Interstitial silicon in 4H-CSi (No. 186) (4H polytype, charge +3, spin 1/2, about C3v symmetry, nucleus: C with 4 Si at 1.89 to 1.91 Å, 2.68 Å from the atom with the most spin, mean of 3 alike) was studied in r²SCAN on HSE06 geometries (remark: this charge is never the stable one; in a test radical the isotropic part was over 25% off the all-electron value), where its ¹³C isotropic hyperfine parameter a$_{iso}$ equals 25.8 MHz and its b(¹³C) (where A∥ = a + 2b) equals 4.18 MHz.